PET-MAD-S 1.6 (machine-learned potential) gives the (101) face of Ba3Sr4 (I4/mmm, tetragonal) (film 9.5 angstroms in thickness) a surface energy per unit area of 0.37 J/m².
DFT-HSE06 gives the (10-10) face of Ni3Au2CuSn6 (P-3m1, trigonal) (film 7.0 angstroms in thickness) (remark: doubtful: it includes the strain energy of another functional's geometry) a surface energy per unit area of 0.99 J/m².
DFT-PBEsol gives the (11-20) face of NbCoGe (P63mc, hexagonal) (film 4.0 angstroms in thickness) a surface energy per unit area of 2.22 J/m².
HISS predicts that the (101) face of La5YAg4 (P4/mmm, tetragonal) (film 11.0 angstroms in thickness) (remark: doubtful: it includes the strain energy of another functional's geometry) has a surface energy per unit area of 0.98 J/m².
DFT-r2SCAN gives the (0001) face of Fe3In (P63/mmc, hexagonal) (film 8.4 angstroms in thickness) a surface energy per unit area of 1.63 J/m².
DFT (LDA) predicts that the (101) face of ordered TiIn0.8Al0.2 (P4/mmm, tetragonal) (film 8.7 angstroms in thickness) (remark: doubtful: it includes the strain energy of another functional's geometry) has a surface energy per unit area of 1.78 J/m².
HSE12 gives the (010) face of Mg2HgS3 (Fdd2, orthorhombic) (film 6.1 angstroms in thickness) (remark: doubtful: it includes the strain energy of another functional's geometry) a surface energy per unit area of 0.45 J/m².
rev-vdW-DF2 gives the (100) surface of Mg2ZnN2 (C2/m) (4.6 Å film) (remark: doubtful: it includes the strain energy of another functional's geometry) a surface energy per unit area of 1.57 J/m².
DFT-r2SCAN gives the (010) face of Pd5Se (C2/m, monoclinic) (film 6.5 angstroms in thickness) a surface energy per unit area of 1.10 J/m².
MEAM (force field) predicts that the (0001) face of MnNi3 (P63/mmc, hexagonal) (film 4.0 angstroms in thickness) has a surface energy per unit area of 1.53 J/m².
PET-OMat-S (machine-learned potential) gives the (100) face of ZrAl2Si (I4/mmm, tetragonal) (film 7.7 angstroms in thickness) a surface energy per unit area of 1.51 J/m².
DFT-r2SCAN gives the (100) face of RbMoPO5Cl (P4/nmm, tetragonal) (film 9.7 angstroms in thickness) a surface energy per unit area of 0.48 J/m².